DFT results

Pt$_{3}$W$_{4}$ [I4mm, no. 107] was studied in PET-OMat-S (machine-learned potential), where its formation enthalpy equals -0.09 eV atom⁻¹. Within DFT-LDA, 4H-S$_{2}$Sn is found to have a C33 of 40.03 GPa and a C44 of 16.20 GPa.